Calculated properties

r2SCAN predicts that an O atom (bonded to 2 Ga and 1 Zn; 2.69 Å from the defect) at an O vacancy holding one H (charge -1; as H on metal; the missing O was bonded to 2 In, 1 Ga and 1 Zn; nearest metals Ga at 2.1 Å, In at 2.1 Å, Zn at 2.4 Å, In at 2.5 Å and In at 3.6 Å) in amorphous In-Ga-Zn oxide (In:Ga:Zn = 3:2:1) (remark: not checked against measurements; a learned potential made the glass; metals trap two of the electrons, and in HSE06 such forms are almost never as stable as charge +1; includes a lasting rearrangement of the glass; without the cell's charged background, about 0.2 eV higher per unit of positive charge; with the core hole its sign may differ) has an initial-state O 1s binding-energy shift (relative to its element's mean in the defect-free film) of 0.05 eV and an initial-state O 1s binding-energy shift (relative to the same atom without the defect) of -0.11 eV.